Computed values

r2SCAN+rVV10 predicts that Cr3Se4 (space group P-3m1) has an absorption of a small sphere in water (400 to 700 nm) of 14 μm²/μm³ and an absorption of a small sphere in water (700 to 1350 nm) of 6.4 μm²/μm³.